DFT results

Crystal  System  Method  Remark  Result
bare Al(111)  ordered monolayer of the amine C6H7N (R-NH2 → RNH2*, R = phenyl), 4.15 molecules per nm², 2 per cell  r2SCAN+rVV10 on rev-vdW-DF2 geometries  this kind of calculation missed its lab check; such changes were mostly too negative; a thicker slab binds a little more weakly; not every molecule is bonded to the surface  WF shift vs. uncoated substrate -1.48 eV
CH3C(CH2)CH3 on the θ-CuAl2(101) surface terminated by Al and Cu  -  optB88-vdW//rev-vdW-DF2  the same calculation in rev-vdW-DF2 missed its lab check on binding energies  Gibbs adsorption energy within the harmonic approximation at 200 °C and 10 Pa 0.63 eV; Gibbs adsorption energy within the harmonic approximation at 300 °C and 10 Pa 0.85 eV; Gibbs adsorption energy within the harmonic approximation at 400 °C and 10 Pa 1.08 eV
Ir(111), with a quarter layer of O in fcc hollows (2×2)  F atom (bonded to Ir of the surface) of reacted hexafluorobutadiene (split into F (on Ir) and C4F5 (on Ir and O)), coverage 0.98 per nm²  RPBE ΔSCF on r2SCAN+rVV10 geometries  not checked against measurements; other products may be lower  ΔEB(F 1s) + Φ(adsorbate-free surface), relative to gaseous C4F6 F bonded to C at 1.31 Å -6.95 eV
commensurately strained Al0.25Ga0.75N on (0001) GaN  Ga atom (bonded to 3 N at 1.95 to 2.00 Å; 1.9 Å from the defect's centre; 4.1 Å into the GaN from the interface at the N face (000-1) of GaN) at an N vacancy (charge 0; spin moment 1 μB; 3.6 Å into the GaN from the interface at the N face (000-1) of GaN) in a stack  r2SCAN ΔSCF on HSE06 geometries  atoms' shifts narrowly missed their lab check; one small model of the interface; the alloy is an ordered stand-in; the mean of any spin-split line; includes a move of the unpaired electrons, which photoemission may not show  Ga 2p core-level shift (CLS) from the mean binding energy inside the GaN in the absence of the defect -0.25 eV
hexagonal La2O3  nitrogen substitutional on oxygen adjacent to a silicon substitutional on lanthanum (N_{O}–Si_{La}), charge +2, at a 4-fold site of O, C1 symmetry, local vibrational mode: the 3rd highest of 5  r2SCAN  its lab check passed, but had no case like this  harmonic vibrational wavenumber 799 cm-1; harmonic frequency with the defect's ²⁸Si replaced by ³⁰Si 796 cm-1; harmonic frequency ω with nitrogen-15 substituted for the defect's nitrogen-14 atom 795 cm-1; harmonic vibrational frequency with ¹⁸O substituted for ¹⁶O at an O site 1.68 Å from the defect Si atom 783 cm-1
a shorted capacitor of tetragonal (P4mm) PbZr0.5Ti0.5O3 (001) between Ag(001) electrodes  16 cation planes thick, ending in (Zr,Ti)O2 below and PbO above, ordered alloy, fcc Ag strained to fit the film, single domain, polarized toward the top interface  RPBE on r2SCAN+rVV10 geometries  not checked against measurements; sensitive to the k-mesh  through-thickness electric field in the film (positive along P, negative against it) -2.2 MV/cm
the aqueous cleavage of the Sn-O bond of Sn(CH3)(OH)2-OSn(OH)2CH3 (a cluster model of a tin-oxo resist) by acetic acid  3 further explicit waters, etchant at 1 mol/L, a path on which the metal first binds the new group  r2SCAN-D4/SMD//B3LYP-D4  this method missed its lab check; includes the metal's uptake of water; the metal may hold too few waters; forms with a further bridge, which can be much lower, were left out  ΔG(separated reactants → reactant complex) at 25 °C -38.8 kJ/mol; G(intermediate) − G(separated reactants) at 25 °C (bond intact, new non-aqua ligand on the metal) -50.8 kJ/mol
a-Ga-Zn-O (cation ratio Ga:Zn = 2:1)  O atom (bonded to 1 Ga and 2 Zn; 3.77 Å from the defect) at interstitial H (charge +1; as a hydroxyl; nearest metals Ga at 2.5 Å, Zn at 2.6 Å, Ga at 3.2 Å, Zn at 3.3 Å and Ga at 3.3 Å)  HSE06 on r2SCAN geometries  such values missed their lab check; a learned potential made the glass; includes a lasting rearrangement of the glass  ¹⁷O quadrupole coupling constant (C_Q) 5.12 MHz